With DFT-LDA, we obtain for SrPbZr2O6 [P4/mmm] (remark: doubtful) a me* of 0.47 m0.

With DFT (r2SCAN), we obtain for CaAl2SnO6 [R32] (P = 10 GPa) a me* of 0.37 m0.